## Nb4Mo2C5 [C2/m]
DFT-r2SCAN results
density: 7.93 g/cm³
energy above competing phases: 81 meV/atom
cohesive energy: 7.26 eV/atom
states at Fermi level: 0.43 per eV per atom

## LiScIrAs [#216]
DFT-r2SCAN results
density: 8.89 g/cm³
energy above competing phases: 199 meV/atom
cohesive energy: 4.73 eV/atom
states at Fermi level: 0.01 per eV per atom

## BaCaSi [#129]
r2SCAN+rVV10 results
density: 3.42 g/cm³
energy above competing phases: -37 meV/atom
cohesive energy: 3.64 eV/atom

## Nb2MoSiTe6 [#62]
r2SCAN+rVV10 results
density: 6.89 g/cm³
energy above competing phases: 7 meV/atom
cohesive energy: 4.42 eV/atom

## CrB-type yttrium monosilicide [#63]
DFT-r2SCAN results
density: 4.47 g/cm³
energy above competing phases: -77 meV/atom
cohesive energy: 5.29 eV/atom
states at Fermi level: 0.48 per eV per atom
experiment: density = 4.53 g/cm³ (X-ray)

## TiNbO4 [#15]
r2SCAN+U results
density: 5.38 g/cm³

## WSb2O6 [Pc]
DFT-r2SCAN results
density: 6.77 g/cm³
energy above competing phases: -22 meV/atom
cohesive energy: 5.18 eV/atom
experiment: WSb2O6 (tungstibite, P21212): density = 6.9 g/cm³ (single crystal)

## BaTiO3 [Amm2]
DFT-r2SCAN results
density: 5.95 g/cm³
energy above competing phases: -40 meV/atom
cohesive energy: 6.46 eV/atom
experiment: BaTiO3 (P4mm): density = 6.04 g/cm³

## tungstic oxide [#3]
DFT-r2SCAN results
density: 6.73 g/cm³
energy above competing phases: -44 meV/atom
cohesive energy: 6.43 eV/atom
experiment: WO3 (P21/c): density = 7.16 g/cm³, cohesive energy = 2439.8 kJ/mol, or 6.3217 eV per atom (enthalpy of atomisation at 298.15 K)

## Na4F [#166]
DFT-r2SCAN results
density: 1.43 g/cm³
energy above competing phases: 60 meV/atom
cohesive energy: 2.16 eV/atom
states at Fermi level: 0.26 per eV per atom

## MnNbO4 [#2]
r2SCAN+U results
density: 5.29 g/cm³
energy above competing phases: 4 meV/atom
experiment: MnNbO4 (rutile, P42/mnm): density = 5.02 g/cm³ (293 K, pycnometry)

## HgBiSb [#12]
r2SCAN+rVV10 results
density: 9.72 g/cm³
energy above competing phases: 61 meV/atom
cohesive energy: 1.98 eV/atom
states at Fermi level: 0.22 per eV per atom

## BiCuVO5 [P212121]
DFT-r2SCAN results
density: 6.21 g/cm³
energy above competing phases: 44 meV/atom
cohesive energy: 4.87 eV/atom

## tetragonal aluminium sulphide
DFT-r2SCAN results
density: 2.68 g/cm³
energy above competing phases: -67 meV/atom
cohesive energy: 4.45 eV/atom
experiment: Al2S3 (P61): cohesive energy = 4.59 eV per atom (heats of formation); Al2S3 (wurtzite, P63mc): density = 2.55 g/cm³

## ThAu2Sn [#225]
DFT-r2SCAN results
density: 13.43 g/cm³
energy above competing phases: 59 meV/atom
cohesive energy: 4.67 eV/atom
states at Fermi level: 0.31 per eV per atom

## SrThOs2Ir2B4 [F222]
DFT-r2SCAN results
density: 12.30 g/cm³
energy above competing phases: 12 meV/atom
cohesive energy: 6.91 eV/atom
states at Fermi level: 0.23 per eV per atom

## Sc2Ta2C3N [I4/mmm]
DFT-r2SCAN results
density: 9.19 g/cm³
energy above competing phases: 52 meV/atom
cohesive energy: 7.56 eV/atom
states at Fermi level: 0.17 per eV per atom

## Sr4NiCu3 [#187]
DFT-r2SCAN results
density: 4.07 g/cm³
energy above competing phases: 12 meV/atom
cohesive energy: 2.99 eV/atom
states at Fermi level: 0.65 per eV per atom

## BiSnTe [#164]
r2SCAN+rVV10 results
density: 7.80 g/cm³
energy above competing phases: 44 meV/atom
cohesive energy: 2.98 eV/atom
states at Fermi level: 0.01 per eV per atom

## LiNi2Be [Fm-3m]
DFT-PBEsol results
density: 5.98 g/cm³
energy above competing phases: 84 meV/atom
states at Fermi level: 0.33 per eV per atom

## wurtzite BeTe [P63mc]
r2SCAN+rVV10 results
density: 5.06 g/cm³
cohesive energy: 3.65 eV/atom
experiment: BeTe (F-43m): cohesive energy = 661 kJ/mol (heats of formation); BeTe (zincblende, F-43m): density = 5.09 g/cm³ (calculated density)

## HfZr2O [#52]
DFT-r2SCAN results
density: 8.80 g/cm³
energy above competing phases: 18 meV/atom
cohesive energy: 6.64 eV/atom
states at Fermi level: 0.43 per eV per atom

## Hg4SiSe6 [#21]
r2SCAN+rVV10 results
density: 7.06 g/cm³
energy above competing phases: 25 meV/atom
cohesive energy: 2.47 eV/atom

## KAl2GeAs [#14]
r2SCAN+rVV10 results
density: 3.33 g/cm³
energy above competing phases: -33 meV/atom
cohesive energy: 3.55 eV/atom

## Ti2NbMo3Ga2 [C2]
DFT-r2SCAN results
density: 8.14 g/cm³
cohesive energy: 5.05 eV/atom
states at Fermi level: 0.909 per eV per atom

## KNaSb2O6 [#148]
DFT-r2SCAN results
density: 4.71 g/cm³
energy above competing phases: 6 meV/atom
cohesive energy: 4.19 eV/atom

## LiBaGa3N4 [#10]
DFT-r2SCAN results
density: 5.91 g/cm³
energy above competing phases: 41 meV/atom
cohesive energy: 4.11 eV/atom

## Sc7Hf2TaN10 [#10]
DFT-r2SCAN results
density: 7.34 g/cm³
energy above competing phases: 32 meV/atom
cohesive energy: 6.93 eV/atom
states at Fermi level: 0.19 per eV per atom

## Al3BS6 [#14]
DFT-r2SCAN results
density: 2.05 g/cm³
cohesive energy: 4.49 eV/atom

## clinopyroxene ZnSiO3 [C2/c]
DFT-r2SCAN results
density: 4.24 g/cm³
energy above competing phases: 28 meV/atom
cohesive energy: 5.40 eV/atom
experiment: ZnSiO3 (amorphous): density = 3.86 g/cm³ (glass)

## Mg3B5C [P-62m]
DFT-r2SCAN results
density: 2.82 g/cm³
energy above competing phases: 28 meV/atom
cohesive energy: 5.01 eV/atom
states at Fermi level: 0.13 per eV per atom

## nickel(II) metavanadate [#146]
r2SCAN+U results
density: 4.43 g/cm³